Calculated properties

transition-state theory on rev-vdW-DF2//r²SCAN+rVV10 run on amorphous WO3 with 4.1 OH/nm² (model of the native oxide on W), reaction Mo(PhEt)2 → Mo(PhEt)* + PhEt (Mo(PhEt)2 = bis(ethylbenzene)molybdenum), 1.46 nm² cell, gas at 10 Pa (remark: this method missed its lab check on sticking probabilities; a lower path may exist; an electron probably moves on adsorption; an upper limit; from a constrained structure, not a true saddle; its electronic state is in doubt; one patch of a glass that a learned potential made; the adsorbed molecule is an ion; with estimated vibrations) finished: log10 of net reaction events per site per second at 150 °C, disregarding competing reactions = -1.7, log10 of net reaction events per site per second at 250 °C, disregarding competing reactions = -0.7, log10 of net reaction events per site per second at 350 °C, disregarding competing reactions = -1.1, log10 of net reaction events per site per second at 450 °C, disregarding competing reactions = -1.4
transition-state theory on optB88-vdW//r²SCAN+rVV10 run on bare amorphous HfO2, (cyclopentadienyl)tris(dimethylamido)hafnium adsorbed, 1.19 nm² cell (remark: not checked against measurements; crowded by its periodic images; one patch of a glass that a learned potential made) finished: kB T² d ln k_des/dT for molecular desorption at 250 °C = 2.74 eV, log10[k_des,mol (s⁻¹)] at 150 °C = -8.9, log10[k_des,mol (s⁻¹)] at 250 °C = -2.6, log10[k_des,mol (s⁻¹)] at 350 °C = 1.6, log10[k_des,mol (s⁻¹)] at 450 °C = 4.6
transition-state theory on rev-vdW-DF2//r²SCAN+rVV10 (no better than guessing on published processes) run on Si0.5Ge0.5(100), with OH on each dimer's Si and H on its Ge, on alternate sides of the row versus amorphous SiO2 with 4.1 OH per nm², initial uptake of RuO4 with no inhibitor, precursor at 10 Pa (remark: this method missed its lab check on sticking probabilities; first steps on ideal surfaces, not a film's selectivity; one patch of a glass that a learned potential made; the limits are for a further step that takes 1 s or no time; the slab has a lower form; this approach missed its lab check on selectivity) finished: lower limit of log10 of the uptake rate on hydroxylated SiGe over that on SiO2 (150 °C) = 12.2, lower limit of log10 of the uptake rate on hydroxylated SiGe over that on SiO2 (250 °C) = 10.7, lower limit of log10 of the uptake rate on hydroxylated SiGe over that on SiO2 (350 °C) = 9.6, upper limit of log10 of the uptake rate on hydroxylated SiGe over that on SiO2 (150 °C) = 24.7, upper limit of log10 of the uptake rate on hydroxylated SiGe over that on SiO2 (250 °C) = 23.1, upper limit of log10 of the uptake rate on hydroxylated SiGe over that on SiO2 (350 °C) = 21.9
r²SCAN+rVV10 run on SiOCH, modeled as methylated amorphous SiO2 with 2.8 Si-CH3 and 1.4 OH per nm², reaction O-[C3H9Si]* + AlH3(NMe3) → O-AlH2(NMe3)* + [C3H9Si]H (AlH3(NMe3) = trihydrido(trimethylamine)aluminium) at a full inhibitor layer of (dimethylamino)trimethylsilane (bound by SiMe3(NMe2) + H* → SiC3H9* + C2H7N; 0.7 per nm²), 1.45 nm² cell (remark: not checked against measurements; one patch of a glass that a learned potential made; the slab may have a lower form) finished: reaction energy from the separated reactants to the adsorbed products = -0.93 eV, overall energy change of reaction from isolated reactants to isolated products = -0.65 eV